formula & symmetry & system & functional & work function [eV] \\
\hline
ScSnTe & P4/nmm & (001) surface plane & r²SCAN & 5.3 \\
TaVRe2 & Fm-3m & (221) surface & r²SCAN & 4.3 \\
Sn3SbTe2 & P-3m1 & (01-12) surface & r2SCAN+rVV10 & 4.5 \\
AgCd3 & P63/mmc & (0001) surface & r²SCAN & 4.3 \\
ZrMoN2 & Pnma & (110) surface & r²SCAN & 3.6 \\
Mn$_{3}$Bi$_{2}$Sb & P6$_{3}$/mmc & (21-30) surface plane & r²SCAN & 4.3 \\
Ca$_{2}$LaTi$_{3}$N$_{6}$ & Pmmn & (031) surface plane & r²SCAN & 2.3 \\
NaRhPdSb & P4/nmm & (101) surface & PBEsol & 2.7 \\
CuZnS$_{2}$ & I-42d & (102) surface plane & r²SCAN & 6.0 \\
Ac$_{2}$InGe$_{2}$ & P4/mbm & (100) surface plane & PBEsol & 3.7 \\
RhSn & P213 & (201) surface & r²SCAN & 4.6 \\
Nb6Mo3PtIn2 & P42/mmc & (213) surface & r²SCAN & 4.1 \\
CuAl2-type dimolybdenum boride & - & (332) surface plane & r²SCAN & 4.5 \\
PdHgAs & I4/mmm & (211) surface plane & PBEsol & 4.7 \\
FePd & P4/mmm & (104) surface & r²SCAN & 4.7 \\
YIr$_{3}$B & Pm-3m & (110) surface plane & r2SCAN+rVV10 & 4.5 \\